Calculated properties

[r2SCAN+D4] La3Hg3Sb4 (lanthanum mercury antimonide) (No. 220): formation enthalpy = -0.72 eV/atom
[PBEsol] Hf3Ru4Sb (R-3m): formation enthalpy = -0.61 eV/atom